| formula | symmetry | system | theory | remark | result | experimental value |
|---|---|---|---|---|---|---|
| SiBr3CH3 adsorbed on Si-terminated tetragonal MoSi2(112) | - | - | rev-vdW-DF2 | - | intra-adsorbate C–H bond length 1.10 angstrom; intra-adsorbate C–Si bond length 1.85 angstrom; longest Si–Br bond in the adsorbed species 2.25 angstrom | - |
| gaseous MoCpBr2 | - | name: dibromo(cyclopentadienyl)molybdenum | ωB97M-V//ωB97X-D3(BJ) | - | proportion of Mo 4d character in the extra electron's orbital in the optimised anion structure 77 %; proportion of C 2p character in the extra electron's orbital in the optimised anion structure 12 %; proportion of Mo 5s character in the extra electron's orbital in the optimised anion structure 8 %; RMS radius of the excess-electron orbital in the relaxed anion 1.6 angstrom | - |
| reaction Ru(acac)2(CO)2* → Ru(acac)2(CO)* + CO* on Ru(0001) precovered with 7.5 H per nm² | - | 1.59 nm² cell, acac: acetylacetonate | harmonic transition-state theory on r²SCAN+rVV10//rev-vdW-DF2 | the same calculation in rev-vdW-DF2 missed its lab check on clean surfaces' barriers; may be too fast, as any rise to the separated fragments isn't counted | log10(k1/s⁻¹), forward step, T = 200 °C 11.1; log10(k1/s⁻¹), forward step, T = 300 °C 11.5; log10(k1/s⁻¹), forward step, T = 400 °C 11.7 | - |
| aqueous conversion of [Sn(C2O4)(H2O)2] (distorted seesaw, singlet, ligand bound by 2 carboxyl O) to [Sn(C2O4)(H2O)3] (square pyramidal, singlet, ligand bound by 2 carboxyl O) | - | balanced by liquid water; ligand, in any protonation state: oxalate | LC-ωPBE-D3(BJ)/SMD//B3LYP-D4 with no outer waters | not checked against measurements | standard Gibbs energy change (ΔG°, 25 °C) 11.3 kJ/mol | - |
| rock-salt TaC(001) / bcc Mo(110) junction | - | written bottom/top, 5:7 surface unit cells matched, mismatch strain up to 0.6%, each crystal twisted by 9° from the previous one (close-packed rows) | LAK + Landauer transport | the same calculation in r2SCAN missed its lab check on sharp joins of pure metals; an idealized interface | area-specific resistance 1.60 fΩ m²; average interface reflection coefficient for electrons coming from the TaC below 58.3 %; R̄ (incident from top Mo) 65.4 %; ballistic Landauer conductance per unit area 0.3864 ×10¹⁵ S/m² | - |
| the gas-phase dissociation MoEtCl → MoEt + Cl | - | - | ωB97M-V//ωB97X-D3(BJ) | not checked against measurements | dissociation energy at 0 K 4.49 eV | - |
| CF3CH2OH adsorbed on the clean Cu(111) surface | - | intact molecule, surface coverage 1.14 nm^-2 | vdW-DF2 | the same calculation in r2SCAN+rVV10 missed its lab check | adsorption energy E_ads (negative = exothermic) -0.31 eV | - |
| 6-atom Ag cluster on H-covered Si(100)-(2×1), each dimer atom bearing one H | - | minimum-energy surface-parallel geometry | r²SCAN+rVV10 | the flat form isn't level | minimum Ag-Ag interatomic distance in the cluster 2.60 angstrom; distance to the nearest surface H atom 1.92 angstrom; qB(cluster) -0.03 e; net Hirshfeld spin moment of the cluster 0.0 μB; cluster–support adhesion energy, E_adh (gas-phase cluster fixed in the adsorbed geometry as reference, positive for binding) 3.58 eV | - |
| amorphous In-Ga-Zn oxide (In:Ga:Zn = 1:2:1) | - | O atom (bonded to 1 In, 1 Ga and 1 Zn; 3.04 Å from the defect) at an O vacancy (charge +2; the missing O was bonded to 1 Ga and 3 Zn; nearest metals Zn at 2.2 Å, Zn at 2.4 Å, Ga at 2.7 Å, Zn at 2.9 Å and In at 3.5 Å) | r2SCAN | not checked against measurements; a learned potential made the glass; without the cell's charged background, about 0.2 eV higher per unit of positive charge; with the core hole its sign may differ | initial-state oxygen 1s core-electron binding energy minus its mean value in the film without defects 0.02 eV; change in the atom's initial-state O 1s binding energy on introducing the defect -0.12 eV | - |
| gas-phase dissociative ionization e⁻ + Si(OMe)2(OiPr) → Si(OMe)(OiPr)⁺ + OCH3 + 2 e⁻ | - | - | ωB97M-V//ωB97X-D3(BJ) | not checked against measurements | thermodynamic threshold (T = 0 K) 11.01 eV | - |
| C + O system (two neutral atoms in free space) | - | lowest-energy state found, with respect to the isolated atoms | scalar-relativistic r²SCAN | not checked against measurements | energy relative to the separated atoms at R = 0.6 Å 63.05 eV; energy relative to the separated atoms at R = 0.7 Å 24.06 eV; energy relative to the separated atoms at R = 0.8 Å 4.114 eV; energy relative to the separated atoms at R = 0.9 Å -5.574 eV; energy relative to the separated atoms at R = 1 Å -9.766 eV | - |
| CsCl-type ScAg | - | - | PBEsol + Boltzmann transport | the same calculation in r2SCAN missed its lab check | electron-phonon resistivity ρe-ph at T = 295 K 21.1 μΩ·cm; electron-phonon resistivity ρe-ph at T = 373 K 26.9 μΩ·cm; electron-phonon resistivity ρe-ph at T = 673 K 47.7 μΩ·cm | - |
| IrSi | Pnma | point defect N_i, ground-state configuration, N adjacent to 1 Si and 3 Ir, for NH3 reacting to give dissolved N and free H2 | PBEsol on rescaled r²SCAN geometries | not checked against measurements | energy of solution ΔE_sol (ZPE not included) 2.88 eV; energy of dissolution (r2SCAN ZPVE included) 2.49 eV | - |
| reaction RhHF2⁺(g) → RhF2(g) + H⁺(g) | - | - | ωB97M-V//ωB97X-D3(BJ) | not checked against measurements | 0 K dissociation energy 4.67 eV | - |
| the gas-phase abstraction Ni(dmap)2 + H → Ni(CH3N(CH3)CH2CH(CH2)O)(dmap) + H2 | - | dmap: 1-dimethylamino-2-propoxide | ωB97X-D3(BJ) | - | Hirshfeld charge of Ni in the first product 0.17 e; distance between the two newly bonded H atoms in the second product 0.76 angstrom; Mayer bond order of the new H-H bond in the second product 1.00 | - |
| Mg and Zr co-doped wurtzite AlN (16.7% and 16.7% of cation sites, respectively) | - | zero external stress, random alloy modelled by one Al32Mg8Zr8N48 SQS, no domain walls | HSE06 | not checked against measurements | stiffness matrix element C11 307 GPa; stiffness matrix element C12 140 GPa; stiffness matrix element C13 121 GPa; stiffness matrix element C33 228 GPa; stiffness matrix element C44 99 GPa | - |
| Al(OSiH3)⁺ + H + 2e⁻ channel in electron ionization of gaseous AlH(OSiH3) | - | - | PBE0-D3(BJ)//ωB97X-D3(BJ) | not checked against measurements | thermodynamic threshold (T = 0 K) 10.29 eV | - |
| alpha-Al2O3 | R-3c | point defect Sn_Al, charge 0, spin 1/2, about C3 symmetry, nucleus: O with 3 Al at 1.85 to 1.97 Å and 1 Sn at 2.21 Å, 2.21 Å from the atom with the most spin, mean of 3 alike | PBEsol on HSE06 geometries | this charge is never the stable one | ¹⁷O A_iso -33.2 MHz; oxygen-17 anisotropic hyperfine constant b, defined by A∥ = a + 2b -5.73 MHz; oxygen-17 quadrupole coupling constant (QCC) 2.08 MHz; Voronoi atomic spin population ρ 0.038 electrons | - |
| CuCl2(001) | - | ligand transfer Cl* + HCOOH → HCOO* + HCl, which hands HCOO to a top Cu atom (originally bonded to 4 Cl), 1.67 nm² supercell | r²SCAN+rVV10 | this method missed its lab check on barriers; a lower magnetic state may exist; the saddle may be that of another motion | Ea from the adsorbed state 2.03 eV; ETS − E_separated reactants 1.80 eV; reverse barrier from the adsorbed products 1.34 eV; overall activation barrier including product desorption (maximum energy increase from any state to a subsequent one) 2.03 eV | - |
| first transition state in the aqueous cleavage of the Si-O bond of Si(NH2)3-OSiH3 (a cluster model of silicon oxynitride) by HF2⁻ | - | 3 further explicit waters, etchant at 1 mol/L, associative path; at this point: Si-F forms | B3LYP-D4/C-PCM | - | Si-O bond distance (bond to the leaving group) 1.652 angstrom; magnitude of the unstable-mode frequency 106 cm-1; Si-F distance (forming bond) 2.491 angstrom; angle θ between the incipient bond and the bond to the leaving group (LG) 171 ° | - |
| gas-phase dissociation W(CO)4(CNMe) → W(CO)4 + CNMe | - | CNMe: methyl isocyanide | PBE0-D3(BJ)//ωB97X-D3(BJ) | not checked against measurements | dissociation energy at 0 K 2.25 eV | - |
| gas-phase reaction Al(CH3)Br2 → Al(CH3)Br + Br | - | - | a collision-limit estimate on PBE0-D3(BJ) with Lindemann falloff | not checked against measurements | upper-limit log10 k (k in s⁻¹) at 300 °C with 100 Pa of N2 as bath gas -20.5 | - |
| c-BN | - | point defect Be_B, charge state -1 | r2SCAN | - | isotropic on-site force constant of Be 23.2 eV/Å² | - |
| m-ZrO2(-111)-supported Cu_5 cluster (bare support) | - | minimum-energy surface-parallel geometry | r²SCAN+rVV10 | - | minimum Cu-Cu interatomic distance in the cluster 2.28 angstrom; distance to the nearest surface O atom 1.90 angstrom; qB(cluster) 0.24 e; net Hirshfeld spin moment of the cluster 0.6 μB; cluster–support adhesion energy, E_adh (gas-phase cluster fixed in the adsorbed geometry as reference, positive for binding) 4.84 eV | - |
| amorphous In-Ga-Zn oxide (In:Ga:Zn = 5:1:3) | - | O atom (bonded to 4 In; 2.93 Å from the defect) at an O vacancy (charge 0; the missing O was bonded to 2 In, 1 Ga and 1 Zn; nearest metals Ga at 1.7 Å, Zn at 1.7 Å, In at 2.5 Å, In at 3.0 Å and Ga at 3.5 Å) | HSE06 on r²SCAN geometries | such values missed their lab check; a learned potential made the glass | C_Q(¹⁷O) 2.08 MHz | - |
| GaN | P63mc | wurtzite structure, in shear on (10-10) along [0001], other stresses relaxed | r2SCAN | past the first instability in r2SCAN | Ga-N bond length (most elongated bond of this type) under a shear strain of 35% 2.169 angstrom; Ga-N bond length (most elongated bond of this type) under a shear strain of 36.8% 2.171 angstrom | - |
| Al(N(CH3)2)Br adsorbed on Al-terminated γ-TiAl(110) | - | - | rev-vdW-DF2 | - | shortest Al-Ti distance (adsorbate Al, surface Ti) 2.61 angstrom; shortest bond from adsorbate Al to surface Al 2.73 angstrom; shortest N-Al distance (adsorbate N, surface Al) 2.03 angstrom; intra-adsorbate Al–Br bond length 2.35 angstrom; intra-adsorbate Al–N bond length 1.97 angstrom; intra-adsorbate C–N bond length 1.48 angstrom | - |
| hydroxylated α-cristobalite SiO2(101) with 4.9 single silanols per nm² | - | reaction O-H* + Sb(OEt)3 → O-Sb(OEt)2* + EtOH (first ligand exchange), 1.63 nm² supercell | r²SCAN+rVV10 | - | R(H-O) in the transition-state geometry, new bond 1.09 angstrom; R(Sb-O) in the transition-state geometry, new bond 2.34 angstrom; d(O–H) at the TS (bond cleaved) 1.36 angstrom; d(Sb–O) at the TS (bond cleaved) 2.20 angstrom; lower bound on the size of the imaginary frequency along the reaction coordinate at the TS 271 cm-1 | - |
| gas-phase reaction TiCp2Me2 → TiCpMe2 + Cp | - | - | CCSD(T)//PBE0-D3(BJ) | not checked against measurements | BDE at 298 K 348.3 kJ/mol | - |
| TiSi2 | Fddd | (131) surface, outer planes as cut: TiSi2/TiSi2/TiSi2/TiSi2 at depths of 0.0/0.6/2.3/2.9 Å, axes: 4.8 × 8.3 × 8.5 Å | rev-vdW-DF2 | not checked against measurements | WF 4.37 eV | TiSi2 (Fddd): work function 3.95 eV |
| CH2CH + O → C2H2 + OH reaction with all species adsorbed on Rh(111) | - | - | harmonic transition-state theory on rev-vdW-DF2 | this method missed its lab check on barriers; a lower path, on which other bonds change too, may exist | log10 of the site-normalized forward rate constant in s⁻¹ at unit coverages, 200 °C 2.0; log10 of the site-normalized forward rate constant in s⁻¹ at unit coverages, 300 °C 4.0; log10 of the site-normalized forward rate constant in s⁻¹ at unit coverages, 400 °C 5.3; log10 of the reverse rate constant in s⁻¹ at 300 °C, per site at unit coverages 2.6 | - |
| gaseous AlFI2 | - | - | HSE06-D3(BJ)//r²SCAN+rVV10 | only r2SCAN+rVV10 has a lab check's verdict | E_dim per dimer (negative = bound) -1.87 eV | - |